DFT results

DFT-PBEsol predicts that VSi₅C₆ (No. 115) (+0.75% [001] uniaxial strain) has a lattice parameter a of 3.089 Å, a c of 13.32 Å, a density of 3.441 g cm⁻³, an avg. NN distance rNN of 1.895 Å, a shortest bond length from C to its first coordination sphere of 1.887 Å and a longest C bond length in the first coordination shell of 1.940 Å.